Simulation summary

crystal & space group & case & method & remark & result \\
\hline
Ta7Nb8TlC16 & P-1 & (001)-oriented surface & r²SCAN & - & vacuum work function 3.9 eV \\
CaCu4Sn2 & I4/mcm & (100)-oriented surface & r²SCAN & on (100), C next to Ca and Cu, O to Ca and Sn & DFT-r2SCAN reaction barrier for CO2 dissociation from the adsorbed molecular precursor 0.82 eV; r2SCAN activation energy for CO2 dissociation from the gas phase 0.159 eV; r2SCAN TS energy for CO2 dissociation relative to the gas-phase molecule and clean surface 0.16 eV \\
CuCd2InS4 & Cm & (11-1) surface & r²SCAN & - & surface energy per unit area 0.4 J/m^2 \\
AcNb4O6 & P4/mmm & - & r²SCAN & - & ΔE_f -2.7 eV atom⁻¹ \\
LuCu2O4 & I41/a & - & r²SCAN & - & largest atom-resolved magnetic moment 0.57 μ_B; net magnetization 0.00 T \\
Ba7W16SbO48 & P1 & - & r2SCAN+U & - & largest atom-resolved magnetic moment 0.46 μ_B; net magnetization 0.18 T; lowest energy among non-FM spin configurations, referenced to FM 5 meV per magnetic atom \\
YZr2Ga & P4/mmm & (110) surface & r2SCAN+rVV10 & - & vacuum work function 2.9 eV \\
BaY2S4 & Pnma & - & r²SCAN & - & ΔE_f -2.5 eV atom⁻¹ \\
Ta2NbC2 & R-3m & - & PBEsol & - & ρ 12.64 g cm⁻³; energy above the lowest-energy combination of other phases 14 meV per atom; total DOS at the Fermi energy 0.29 per eV per atom \\
CaPt5 & P6/mmm & - & r²SCAN & - & bulk modulus B 186 GPa \\
Ag3SnSe4 & I-42m & - & r2SCAN+rVV10 & - & magnetic moment 0.0 μB/atom \\
Cd31RuSe32 & P1 & - & r²SCAN & - & V/N 23 Å³/atom \\
Sb2Se2S & Pnma & - & r2SCAN+D4 & - & V/N 27 Å³/atom \\
MgZn2O3 & Cmc21 & - & r2SCAN+rVV10 & - & ΔE_f -2.1 eV atom⁻¹ \\
Si2BP & I212121 & - & r²SCAN & - & V/N 15 Å³/atom \\
Ca2PuRu2 & I4/mmm & - & r²SCAN & - & V/N 24 Å³/atom \\